Simulation summary

GaCl₂(H₂O)-OGa(OH)₂(H₂O) (Ga₂O₃ cluster model) + F⁻ at TS1 of aqueous Ga-O bond cleavage, 3 further explicit waters, etchant at 1 mol/L, a path on which the metal first binds the new group; at this point: Ga-F forms by B3LYP-D4/C-PCM => Ga–O_LG distance (LG: leaving group) 1.907 Å, imag. freq. (abs. value) 109 cm⁻¹, Ga···F distance for the bond being formed 2.584 Å, attack angle relative to the bond to the leaving group 80 degrees